DFT results

- Si: silicon with 3 H added, structure 74cd87: r2SCAN energy relative to the initial configuration -0.35 eV
- HfO2: polar orthorhombic HfO2 with 1 Sr and 2 H added, and 1 Hf and 1 O removed, in charge state +1, structure 4bd2af: r2SCAN energy relative to the initial configuration -0.40 eV